| compound | case | functional | remark | result |
|---|---|---|---|---|
| SiHCl3 adsorbed on bare AlN(10-10) | coverage 1.08 per nm², intact | r2SCAN+rVV10 | not checked against measurements; partly dissociated, with a bond stretched by over 18%; at best metastable, as a reacted form is lower in r2SCAN+rVV10 | adsorption energy (negative if bound) -3.03 eV |
| SiH3(NMe2) adsorbed on amorphous Si3N4 with 4.3 F and 4.3 NH per nm² | coverage 0.86 per nm², intact | r2SCAN+rVV10 | not checked against measurements; one small patch, and a learned potential made the glass; the surface is metastable, as it has a lower form | adsorption energy (negative if bound) -0.67 eV |
| Mo(CH2CHCH2)Cp(CO)2 adsorbed on Mo(111) | - | r2SCAN+rVV10//rev-vdW-DF2 | the same calculation in rev-vdW-DF2 missed its lab check; some starts fell apart, so it may be short-lived | adsorption energy E_ads (negative = bound) -5.50 eV; ΔE_form (ref. Mo(s), CH₄(g), H₂O(g), H₂(g)) 8.60 eV |
| InMe3 adsorbed on fluorinated rutile GeO2(110), with 5.6 terminal F and 5.6 bridging F per nm² | coverage 0.93 per nm², intact | RPBE-D3//r2SCAN+rVV10 | not checked against measurements; partly dissociated, with a bond stretched by over 18%; the gap nearly closes, so it's sensitive to the cell and method; depends on the slab's thickness; at best metastable, as a reacted form is lower in r2SCAN+rVV10 | adsorption energy (negative if bound) -0.88 eV |
| Ni(CO)₄ on the Si-terminated (111) surface of NiSi₂ precovered with 15.6 Ni/nm² | 1.15 nm² cell | r2SCAN+rVV10//rev-vdW-DF2 | the same calculation in rev-vdW-DF2 missed its lab check on clean surfaces; an adsorbed state may be short-lived; it may split as it lands | adsorption energy E_ads (negative = bound) -1.51 eV |
| CH3CH2I adsorbed on Ru(0001) precovered with 9.8 CO per nm² | 1.02 nm² cell | rev-vdW-DF2 | this method missed its lab check on clean surfaces | adsorption energy E_ads (negative = bound) -1.37 eV; adsorption energy penalty vs. the clean surface (positive = weaker binding) 0.06 eV |
| SiBr₂ on Si-precovered (15.6 nm⁻²), Si-terminated NbSi₂(10-12) | 1.53 nm² cell | RPBE//rev-vdW-DF2 | the same calculation in rev-vdW-DF2 missed its lab check on clean surfaces; the surface itself rearranges; an adsorbed state may be short-lived; the layer has a lower arrangement that the search missed; the layer is metastable | adsorption energy E_ads (negative = bound) -1.76 eV |
| RuF5 adsorbed on Ru/Si-terminated CsCl-type RuSi(110) precovered with 3.1 N(CH3)2 per nm² | 0.97 nm² cell | r2SCAN+rVV10//rev-vdW-DF2 | the same calculation in rev-vdW-DF2 missed its lab check on clean surfaces; an adsorbed state may be short-lived | adsorption energy E_ads (negative = bound) -4.64 eV |
| MoO₂Br₂ on the Si-terminated (110) surface of Mo₃Si precovered with 17.7 Mo/nm² | 1.35 nm² cell | r2SCAN+rVV10//rev-vdW-DF2 | the same calculation in rev-vdW-DF2 missed its lab check on clean surfaces; it may split as it lands | adsorption energy E_ads (negative = bound) -8.29 eV |
| CoCp2 adsorbed on aminated monoclinic HfO2(001), with 3.8 bridging NH2 and 3.8 bridging OH per nm² | coverage 0.95 per nm², intact | rev-vdW-DF2//r2SCAN+rVV10 | not checked against measurements; the surface is metastable, as it has a lower form | adsorption energy (negative if bound) -0.52 eV |
| HCl adsorbed on Rh(211) already carrying 5.6 Cl adatoms per square nanometre | 1.07 nm² cell | optB88-vdW//rev-vdW-DF2 | the same calculation in rev-vdW-DF2 missed its lab check on clean surfaces | adsorption energy E_ads (negative = bound) -0.53 eV |
| HNMe2 adsorbed on GaN(0001), with three F for every four top Ga atoms | coverage 0.95 per nm², intact | ωB97M-V//r2SCAN+rVV10 | not checked against measurements; the slab has an unscreened polarization field; a bond of the surface opens | adsorption energy (negative if bound) -2.38 eV |
| SiH2I2 adsorbed on hydroxylated bixbyite In2O3(111), with 3.4 bridging OH per nm² | coverage 0.56 per nm², intact | rev-vdW-DF2//r2SCAN+rVV10 | not checked against measurements; at best metastable, as a reacted form is lower in r2SCAN+rVV10 | adsorption energy (negative if bound) -1.10 eV |
| HBr adsorbed on a chlorinated α-Al₂O₃(0001) surface with 5.1 Cl per nm² in terminal sites and 5.1 OH per nm² in bridging sites | coverage 0.73 per nm², intact | HSE06-D3//r2SCAN+rVV10 | not checked against measurements | adsorption energy (negative if bound) -0.20 eV |
| acetic acid adsorbed on Ge(111), with one H on each top Ge atom | coverage 0.80 per nm², intact | r2SCAN+rVV10 | not checked against measurements | adsorption energy (negative if bound) -0.24 eV |
| Ti(N(CH3)2)4 adsorbed on Si/Ti-terminated Ti5Si3(0001) | - | rev-vdW-DF2 | this method missed its lab check | adsorption energy E_ads (negative = bound) -3.28 eV; ΔE_form (ref. Ti(s), CH₄(g), NH₃(g), H₂(g)) 2.52 eV |
| AlF₃ at Al-terminated ZrAl₃(110) (D0₂₃ phase) | - | optB88-vdW//rev-vdW-DF2 | the same calculation in rev-vdW-DF2 missed its lab check | adsorption energy E_ads (negative = bound) -2.31 eV; formation energy E_f with respect to solid aluminum and gaseous HF and H₂ -6.37 eV |
| Al(CH₃)₃ adsorbed on Al/Ni-terminated NiAl(110) precovered with 3.0 ethylcyclopentadienyl groups per square nanometre | 1.64 nm² cell | optB88-vdW//rev-vdW-DF2 | the same calculation in rev-vdW-DF2 missed its lab check on clean surfaces; it may split as it lands | adsorption energy E_ads (negative = bound) -0.94 eV |
| Al(CH₃)₃/Al₃Ti(110) (Al termination, N(CH₃)₂ precoverage 3.6 nm⁻²) | 1.4 nm² cell | RPBE//rev-vdW-DF2 | the same calculation in rev-vdW-DF2 missed its lab check on clean surfaces; an adsorbed state may be short-lived; it may split as it lands | adsorption energy E_ads (negative = bound) 0.26 eV |
| adsorbed SiH₃CH₃ on Me-amd-precovered (1.9 nm⁻²) Ni/Si-terminated NiSi(111) | 1.54 nm² cell, Me-amd: N,N'-dimethylacetamidinate | RPBE//rev-vdW-DF2 | the same calculation in rev-vdW-DF2 missed its lab check on clean surfaces | adsorption energy E_ads (negative = bound) 0.21 eV |
| CoCp(CO)2 adsorbed on fluorinated monoclinic ZrO2(-111), with 18.0 F per nm² | coverage 0.75 per nm², intact | ωB97M-V//r2SCAN+rVV10 | not checked against measurements; the surface is metastable, as it has a lower form; a bond of the surface opens | adsorption energy (negative if bound) -0.83 eV |
| InMe3 adsorbed on bare InAs(110) | coverage 0.64 per nm², intact | RPBE-D3//r2SCAN+rVV10 | the same calculation in r2SCAN+rVV10 missed its lab check; partly dissociated, with a bond stretched by over 18%; at best metastable, as a reacted form is lower in r2SCAN+rVV10 | adsorption energy (negative if bound) -0.96 eV |
| SiMe2(NMe2)2 adsorbed on bare In0.5Ga0.5As(110) | coverage 0.69 per nm², intact | HSE06-D3//r2SCAN+rVV10 | the same calculation in r2SCAN+rVV10 missed its lab check; the alloy is an ordered stand-in | adsorption energy (negative if bound) -1.34 eV |
| N2O adsorbed on Ir(111) precovered with 2.9 CH2CHCH2 per nm² | 1.03 nm² cell | r2SCAN+rVV10//rev-vdW-DF2 | the same calculation in rev-vdW-DF2 missed its lab check on clean surfaces | adsorption energy E_ads (negative = bound) -1.23 eV; adsorption energy penalty vs. the clean surface (positive = weaker binding) -0.48 eV |
| CHF₃/Si₀.₅Ge₀.₅(100) with OH bonded to the dimer Si and H bonded to the dimer Ge, alternating from side to side along the row | coverage 0.82 per nm², intact | HSE06-D3//r2SCAN+rVV10 | not checked against measurements; one random arrangement of the alloy | adsorption energy (negative if bound) -0.28 eV |
| Al(CH3)ClI adsorbed on Al/Cu-terminated θ-CuAl2(101) | - | rev-vdW-DF2 | this method missed its lab check | adsorption energy E_ads (negative = bound) -1.58 eV; E_form (ref. Al(s), CH₄(g), HCl(g), HI(g), H₂(g)) -2.99 eV |
| iPrOH adsorbed on hydroxylated β-Ga2O3(010), with 5.8 terminal OH and 5.8 bridging OH per nm² | coverage 0.73 per nm², intact | HSE06-D3//r2SCAN+rVV10 | not checked against measurements | adsorption energy (negative if bound) -1.04 eV |
| CoCp2 adsorbed on bare hexagonal La2O3(0001) | coverage 0.83 per nm², intact | rev-vdW-DF2//r2SCAN+rVV10 | not checked against measurements | adsorption energy (negative if bound) -0.62 eV |
| Zr(NEtMe)4 adsorbed on bare GaAs(110) | coverage 0.55 per nm², intact | r2SCAN+rVV10 | this method missed its lab check | adsorption energy (negative if bound) -2.10 eV |
| atomic N adsorbed on hydroxylated tetragonal SrTiO3(001), SrO-ended, with 3.3 OH that bridge two Sr and 3.3 lattice OH per nm² | coverage 0.83 per nm² | r2SCAN+rVV10 | not checked against measurements; the real surface's reconstruction is left out; the surface is metastable, as it has a lower form; a bond of the surface opens | adsorption energy (negative if bound) -1.79 eV; adsorption energy referenced to half a gas-phase N₂ molecule 3.01 eV |
| NH₂ on the bare ZrN(100) surface | coverage 0.73 per nm², intact | rev-vdW-DF2 | the same calculation in r2SCAN+rVV10 missed its lab check; the program warned about an electronic state | adsorption energy (negative if bound) -3.51 eV |
| SiH3CH3 adsorbed on Co/Si-terminated CoSi(100) precovered with 1.3 iPr-amd per nm² | 1.56 nm² cell, iPr-amd: N,N'-diisopropylacetamidinate | r2SCAN+rVV10//rev-vdW-DF2 | the same calculation in rev-vdW-DF2 missed its lab check on clean surfaces; it may split as it lands; the slab's lower magnetic state isn't used | adsorption energy E_ads (negative = bound) -1.39 eV |